DFT results

Compound & Symmetry & System & Method & Result & experiment \\
\hline
Sc3 Ti1 & P6₃/mmc & - & r²SCAN & calculated band gap 0.00 eV & - \\
cotunnite (PbCl₂) & Pnma & - & r2SCAN+rVV10 shifted to the HSE06 gap & RI (long-wavelength limit) 2.20; ion-clamped dielectric constant 4.84; refractive index at 589 nm 2.29; long-wavelength birefringence 0.057; optical birefringence at 589 nm 0.065; Abbe number Vd 20 & refractive index = 2.2172 (cotunnite, at 589 nm), electronic permittivity = 4.5 (square of refractive index) \\
As1 Co1 Cr1 & P6̄2m & - & r²SCAN & average interband ε₂ between 800 and 2500 nm 24 & - \\
Fe1 Mo1 O7 V1 & P1̄ & - & r2SCAN + SOC & magnetic anisotropy energy density 0.060 MJ/m³; MCA energy 0.054 meV per magnetic atom & - \\
Al2 Cd1 Se1 Te3 & P1 & - & r2SCAN+rVV10 shifted to the HSE06 gap & calculated onset–gap separation (E_onset − E_gap) 0.09 eV; threshold energy for direct absorption of 10 per micrometer 3.36 eV; α_direct at λ = 589 nm 0.00 per μm; ideal PCE at 0.5 μm absorber thickness (direct transitions only) 9.3 % & - \\
Ag1 Al1 Hg2 Te4 & I4̄2m & - & r2SCAN+rVV10 & splitting of the top two valence bands 0.00 eV & - \\
Au5 Pt1 Zn8 & I4̄ & - & r²SCAN & Pt 5d PDOS per atom integrated over occupied states 9.4; Pt 5d-band center vs. EF (occupied states) -3.42 eV; Au 5d PDOS per atom integrated over occupied states 9.8; Au 5d-band center vs. EF (occupied states) -4.99 eV; Zn 3d PDOS per atom integrated over occupied states 10; Zn 3d-band center vs. EF (occupied states) -7.67 eV & - \\
Au1 Ir1 O8 S2 & C2/m & - & r²SCAN & effective mass of electrons in the [101] direction 0.60 mₑ; effective electron mass in the b direction 0.62 mₑ & - \\
C2 Pt1 Ti3 & P6₃/mmc & - & r²SCAN & Ti 3d PDOS per atom integrated over occupied states 2.8; Ti 3d-band center vs. EF (occupied states) -2.96 eV; Pt 5d PDOS per atom integrated over occupied states 9.0; Pt 5d-band center vs. EF (occupied states) -3.74 eV; C 2p PDOS per atom integrated over occupied states 3.4; C 2p-band center vs. EF (occupied states) -3.44 eV & - \\
As3 Ge3 K1 & Pnma & - & r2SCAN+rVV10 shifted to the HSE06 gap & RI at 589 nm (along a) 3.93; nb(589 nm) 4.41; nc(589 nm) 3.66 & - \\
Ca1 Ga2 Ir1 Ni1 & I4̄m2 & - & r²SCAN & D(EF) with spin-orbit interaction 0.44 per eV per atom & - \\
Ba(ClO3)2 & Fdd2 & - & r²SCAN & compression modulus 32 GPa & - \\
Ag2 Ga1 Sn1 & P4/mmm & tin-119 Mössbauer spectra & r²SCAN & Sn isomer shift relative to CaSnO₃ or SnO₂ 2.38 mm/s; Sn quadrupole splitting 0.06 mm/s & - \\
B4 Ti1 V2 & Immm & - & r²SCAN & stiffness matrix element C11 663 GPa; stiffness matrix element C12 134 GPa; stiffness matrix element C13 65.8 GPa; stiffness matrix element C22 501 GPa; stiffness matrix element C23 128 GPa; stiffness matrix element C33 680 GPa & - \\
Ca1 Cd1 Cl2 O2 Pb1 & Cm & - & r²SCAN & volume 20.8 Å3/atom & - \\
As1 Bi1 Ga2 & P4̄m2 & - & r2SCAN+rVV10 & modulus of rigidity 32.9 GPa; E-modulus 82.6 GPa; Poisson ratio 0.26; crystallographic density Dx 6.57 g/cm3; bulk modulus of elasticity 56.5 GPa; universal anisotropy index A^U 0.39 & - \\
Fe5W(PO4)6 & P1 & - & r2SCAN+U & conduction-band density-of-states effective mass 14 mₑ; 300 K effective density of conduction-band states NC 1.3e+21 cm^-3; separation between the lowest conduction band and the next one of the same spin 0.00 eV; energy of the opposite-spin conduction band minimum above the CBM 0.21 eV; DOS effective mass m*_DOS (holes) 16 mₑ; effective DOS Nv (T = 300 K) 1.6e+21 cm^-3 & - \\
Ge2 Ru1 & C2/m & - & r²SCAN & stiffness matrix element C46 -26.1 GPa & - \\
HfTiRh2Sb2 & Pm & - & r²SCAN & E above hull 7 meV/atom; cohesive energy per atom 5.49 eV/atom; crystallographic density Dx 9.47 g/cm3; formation energy with SOC -0.988 eV/atom & - \\
Ag1 Ge1 O5 Sn1 & C2/c & - & HSE & largest absolute integrated magnetization in any Ag atomic sphere 0.50 μ_B; largest absolute integrated magnetization in any O atomic sphere 0.21 μ_B & - \\
Ba2 La2 Mg1 O12 Ti3 & R3̄m & - & HSE & calculated direct gap Eg^dir 3.93 eV; calculated band gap in the presence of spin-orbit coupling 3.92 eV & - \\
Ag4 O8 Pd3 Zn1 & C2/m & - & r²SCAN & heat of formation -0.54 eV/atom & - \\
C₂₆H₂₄MnN₆O₂S₂ & P1̄ & - & r2SCAN+rVV10 & net spin moment 0.00 μB per atom & - \\
Ge1 Pd3 Sr2 & R3̄m & - & r²SCAN & Im ε_inter at ħω = 0.5 eV 39; Im ε_inter at ħω = 0.75 eV 45; Im ε_inter at ħω = 1 eV 42; Im ε_inter at ħω = 1.25 eV 24; Im ε_inter at ħω = 1.5 eV 16; Im ε_inter at ħω = 2 eV 13 & - \\
Ca2 Mg1 Si2 & P4/mbm & - & r²SCAN & unscreened intraband plasma energy 3.20 eV; minimum unscreened plasma energy over polarizations 2.99 eV; first (lowest) plasmon energy 13.47 eV; absorptance averaged over the solar spectrum in the opaque limit 56 %; T_vis of a 10 nm film 41 %; hyperbolic spectral bandwidth Δ(ħω) 0.00 eV & - \\
Ba7 N2 Sn3 & Cmmm & - & r²SCAN & color coordinate L* 70; CIE a* -1; b* value -2; CIE 1976 a,b chroma 2 & - \\
As1 Hf4 Ir1 & P4/mcc & - & r²SCAN & hyperbolic spectral bandwidth Δ(ħω) 0.00 eV; average interband ε₂ between 800 and 2500 nm 40 & - \\
Ca2 Se3 Sr1 & P3̄m1 & - & r2SCAN+rVV10 & splitting of the top two valence bands 0.00 eV & - \\
Au2 Sb1 Y1 & R3m & - & r²SCAN & Y 4d partial density of states at the Fermi level per eV per Y atom 0.32; Au 5d partial density of states at the Fermi level per eV per Au atom 0.041; Sb 5s partial density of states at the Fermi level per eV per Sb atom 0.016; Sb 5p partial density of states at the Fermi level per eV per Sb atom 0.19 & - \\
Al17 Cr12 & I4̄3m & - & r²SCAN & Vzz at the Cr nucleus -2.56 ×10²¹ V/m²; ηQ(Cr) 0.46; magnitude of e²qQ/h at the Cr site 9.28 MHz; highest-frequency Cr NQR line 4.80 MHz & - \\
Ag1 Ba1 La1 S1 Se2 & Cmcm & - & r2SCAN+rVV10 shifted to the HSE06 gap & RI (long-wavelength limit) 2.51; ion-clamped dielectric constant 6.31; refractive index at 589 nm 2.69; long-wavelength birefringence 0.050; optical birefringence at 589 nm 0.056; threshold energy for direct absorption of 1 per micrometer 2.89 eV & - \\
Sr2Ag3Ga & Fmmm & - & r²SCAN & average Bader charge of Sr 1.39 e; average Bader charge of Ag -0.77 e; average Bader charge of Ga -0.48 e & - \\